Crystal; Space group; Case; Theory; Result
tetragonal Mg2GeSiP4; I-4, No. 82; -; SCAN+rVV10; directionally averaged hole effective mass (harmonic mean) 0.363 m_e
Cd2SnS3; C2/m; C2/m order; DFT-r2SCAN; "directionally averaged hole effective mass (harmonic mean) 0.355 m_e; relative energy E_rel (reference: Immm ordering) -9.951 meV/atom"